At the DFT (r2SCAN) level, hafnium boride (HfB2) [P6/mmm] (AlB2-type crystal, [0001] tensile test, cell otherwise free to relax) shows a volume change at 15% tensile strain of 10.5 %, a volume change at 17.5% tensile strain of 12.4 %, a volume change at 20% tensile strain of 14.3 %, a volume change at 22.5% tensile strain of 16.2 %, a volume change at 25% tensile strain of 18.3 % and a volume change at 27.5% tensile strain of 20.4 %.